DFT results

ZrZnInAl (space group Pmmm), Co substituting for Zn, 1 in 8 / r²SCAN / DOS within ~0.4 eV of E_F 0.284 states/eV per atom / spin polarization near the Fermi level -6.39 % / total spin moment per cell 1.766 Bohr magnetons / highest spin magnetic moment among all atomic sites 1.823 Bohr magnetons